First-principles data

When the 10 non-hydroxyl O atoms (those within 4 Å of the defect) at interstitial H (charge +1; as a hydroxyl; nearest metals Ga at 2.6 Å, Zn at 2.7 Å, In at 2.7 Å, In at 3.0 Å and In at 3.0 Å) in amorphous InGaZnO4 (cooled at 270 K/ps) is calculated with r2SCAN (remark: not checked against measurements; a learned potential made the glass; includes a lasting rearrangement of the glass; without the cell's charged background, about 0.2 eV higher per unit of positive charge), the average defect-induced change in the initial-state O 1s binding energy of the same atoms is -0.10 eV.